Calculated properties

Al$_{2}$Ga$_{2}$PtZn in R3m by SevenNet-l3i5 (machine-learned potential) -> min. optical phonon freq. at Γ (imag. as negative) 46.52 cm-1
BiLi$_{2}$NbO$_{6}$ in R$\bar{3}$, neutral Li vacancy, 40-atom cell by DFT-PBEsol -> mean outward NN displacement Δr around the defect 0.108 Å, largest displacement of a host atom 0.110 Å